First-principles data

Q: What does BLYP give for MgCdTeS (space group #6)?
A: The formation energy is -0.9 eV per atom.

Q: What does MS0 give for HfZrTa2Se8 (space group #12) (remark: doubtful: it includes the strain energy of another functional's geometry)?
A: The formation energy is -1.0 eV per atom.

Task: estimate the BEEF-vdW result for Y4BiP2Se (space group P2/m).
Answer: formation energy -1.5 eV per atom

Task: estimate the optB88-vdW result for Zn2ScPd3 (space group #123) (remark: doubtful: it includes the strain energy of another functional's geometry).
Answer: formation energy -0.7 eV per atom